Calculated properties

amorphous Ga-Zn oxide (Ga:Zn = 2:1), O atom (bonded to 3 Ga and 1 Zn; 2.70 Å from the defect) at an O vacancy (charge 0; the missing O was bonded to 3 Ga; nearest metals Ga at 1.5 Å, Ga at 1.9 Å, Ga at 2.2 Å, Ga at 3.1 Å and Zn at 3.4 Å) | r2SCAN (remark: such values missed their lab check; a learned potential made the glass; includes a lasting rearrangement of the glass) | oxygen-17 quadrupolar coupling C_Q 2.30 MHz | ηQ 0.37
amorphous In-Ga-Zn-O (In:Ga:Zn = 3:2:1), Ga atom (bonded to 4 O; 3.72 Å from the defect) at interstitial H (charge +1; as a hydroxyl; nearest metals In at 2.3 Å, In at 2.5 Å, In at 2.6 Å, Zn at 2.7 Å and In at 2.8 Å) | r2SCAN (remark: not checked against measurements; a learned potential made the glass; without the cell's charged background, about 0.2 eV higher per unit of positive charge; with the core hole its sign may differ) | initial-state gallium 1s core-electron binding energy minus its mean value in the film without defects -0.12 eV | Ga 1s binding energy shift without final-state effects, relative to the same atom in the absence of the defect 0.06 eV
NbN (space group Fm-3m), (110)[1-10] shear superimposed on a constant hydrostatic tensile stress of 2 GPa, other stress components relaxed, stress and strain relative to the hydrostatic state | r2SCAN (remark: in r2SCAN the structure is unstable, or nearly so, even before it's strained) | volume strain εV under 21% applied shear strain 6.2 %
amorphous In-Zn mixed oxide with a molar In-to-Zn ratio of 2:1, O atom (bonded to 1 In and 3 Zn; to 1 In and 2 Zn without the defect; 3.22 Å from the defect) at interstitial H (charge -1; as H on metal; nearest metals Zn at 1.6 Å, Zn at 1.8 Å, Zn at 2.9 Å, In at 2.9 Å and In at 3.1 Å) | r2SCAN (remark: not checked against measurements; a learned potential made the glass; usually not the lowest form at this charge; without the cell's charged background, about 0.2 eV higher per unit of positive charge; with the core hole its sign may differ) | initial-state oxygen 1s core-electron binding energy minus its mean value in the film without defects 0.22 eV | O 1s binding energy shift without final-state effects, relative to the same atom in the absence of the defect 0.17 eV
H_i in amorphous InGaZnO4 generated with a cooling rate of 3 K/ps, simulation cell of 168 atoms, sample ID 6 | HSE06 + transition-state theory with r²SCAN prefactors (remark: a learned potential made the glass; the activation energy is too high, to judge by measurements) | effective activation energy of defect diffusion, charge state +1, 100 to 400 °C 1.30 eV | log D0 (base 10, D0 in cm²/s) from the Arrhenius relation D = D0 exp(-Ea/kT), q = +1, 100 to 400 °C -1.6
amorphous Ga-Zn oxide (Ga:Zn = 1:2), Ga atom (neighbours O at 1.81, 1.84, 1.87 and 1.88 Å; nearest metal Zn at 2.68 Å), defect-free, quenched sample 6 | LAK ΔSCF on r²SCAN geometries (remark: not checked against measurements; a learned potential made the glass) | Ga 2p core-level shift (CLS) from the mean Ga binding energy in the pristine film 0.14 eV
3C-SiC (space group F-43m), interstitial Cr, charge +1, 5 unpaired electrons, no free-carrier scattering, 1e20 defects/cm³ | HSE06 (partly with r²SCAN force constants) + T-matrix and Boltzmann transport (remark: the same calculation in r2SCAN missed its lab check on dopants that give free carriers; the defect's scattering is probably a little low; leaves out scattering by the defect's spin or reorientation) | mean phonon-defect scattering rate τ⁻¹ at 2 THz from the force-constant perturbation VK alone 0.099 ns⁻¹ | mean phonon-defect scattering rate τ⁻¹ at 3 THz from the force-constant perturbation VK alone 0.58 ns⁻¹ | mean phonon-defect scattering rate τ⁻¹ at 4 THz from the force-constant perturbation VK alone 2.1 ns⁻¹ | mean phonon-defect scattering rate τ⁻¹ at 6 THz from the force-constant perturbation VK alone 14 ns⁻¹ | mean phonon-defect scattering rate τ⁻¹ at 8 THz from the force-constant perturbation VK alone 74 ns⁻¹ | mean phonon-defect scattering rate τ⁻¹ at 12 THz from the force-constant perturbation VK alone 140 ns⁻¹
CH3CH(CH3)OH* on tmm-precovered Ru(0001) (2.9 tmm/nm²), 1.02 nm² cell, tmm: trimethylenemethane | rev-vdW-DF2 | Bader net charge Q_ads -0.01 e | ΔΦ_ads -0.37 eV | highest-frequency harmonic mode of the adsorbate 3648 cm-1
a free-standing (001) film of 6 cation layers cut from monoclinic (P21/c) ZrO2, with 3 H2O taken up on each face per 27 Å² cell | PBEsol on r²SCAN+rVV10 geometries (remark: not checked against measurements; sensitive to the arrangement of H) | size of the vacuum-level shift from one face to the other 0.00 eV
ruthenium interstitial in amorphous La2Hf2O7, q = +1 e, averaged over the simulation cells | r2SCAN (remark: a learned potential made the glass) | Bader charge of Ru at the start of migration 0.65 e | N↑ − N↓ in the initial state of migration 1 μB | NN distance of Ru (initial state, IS, of the migration path) 2.01 Å | E_strain(IS) of the amorphous host, migration 1.59 eV
interstitial nitrogen just below the copper (111) surface, weakest-bound N at 9.9 atoms/nm² (5/cell), most stable site at 2.15–4.3 Å depth, others still adsorbed | rev-vdW-DF2 (remark: the layer reconstructs the surface, and other reconstructions may be lower; metastable, as a structure with two adatoms bonded lies lower) | Δr_max of the host atoms (due to all N in the cell) 1.44 Å | total host strain energy E_strain from all N atoms in the cell 3.18 eV
wurtzite AlN, vacancy on the N sublattice next to a Be substitutional on Al (V_N–Be_Al), q = +2 | r2SCAN (remark: such values missed their lab check) | defect-induced change in the 1s binding energy of one nitrogen atom 2.1 Å from the center of the defect (initial-state model, relative to the perfect crystal) 0.69 eV | N 1s core-electron binding energy shift ΔCEBE referenced to defect-free bulk (initial-state model, mean of 2 atoms at a distance of 2.2 Å from the defect centre) 0.66 eV | N 1s core-electron binding energy shift ΔCEBE referenced to defect-free bulk (initial-state model, mean of 2 atoms at a distance of 3.3 Å from the defect centre) 1.31 eV | defect-induced change in the 1s binding energy of one nitrogen atom 4.1 Å from the center of the defect (initial-state model, relative to the perfect crystal) 1.29 eV | defect-induced change in the 1s binding energy of one nitrogen atom 4.2 Å from the center of the defect (initial-state model, relative to the perfect crystal) 1.27 eV | defect-induced change in the 1s binding energy of one nitrogen atom 5.3 Å from the center of the defect (initial-state model, relative to the perfect crystal) 1.49 eV